DFT results

Q: What does DFT (r2SCAN) give for Ca12Sr3Ba (P4/mmm, No. 123)?
A: The mean Bader charge (Ba) is 0.62 e, the mean Bader charge (Sr) is 0.89 e and the mean Bader charge (Ca) is -0.27 e.